Calculated properties

rock-salt barium monoselenide, at 0.5 gigapascals by PBEsol => calculated minimum direct band gap 2.122 eV; vs experiment: BaSe (NaCl structure, Fm-3m) at ambient pressure: smallest direct gap 3.66 eV (2 K, at X)
ordered Mg0.875Zn0.125O (P2/m, #10), ε_biax = -1.5% in the (010) plane by revPBE+D3(BJ) => calculated minimum direct band gap 3.810 eV
Ba2SnTiO6 (barium tin titanium oxide) (P4/mmm, #123) by PBE => calculated minimum direct band gap 2.696 eV
cubic PbTiO3 (Pm-3m), at 8 GPa by PBE => calculated minimum direct band gap 1.618 eV
α-ZrNI (Pmmn) by GW (G₀W₀@PBE) => calculated minimum direct band gap 2.630 eV
Ga4PAsSb2 (I-4) by HSE06@PBE => calculated minimum direct band gap 1.465 eV
Ba2SrTi3O9 (barium strontium titanium oxide) (Amm2, #38), uniaxially strained by -2.25% along [100] by PBE0 => calculated minimum direct band gap 4.816 eV
cubic strontium titanium trioxide, starting from the Pm-3m structure by GW (G₀W₀@PBE) => calculated minimum direct band gap 3.736 eV; vs experiment: smallest direct gap 3.75 eV (cubic perovskite)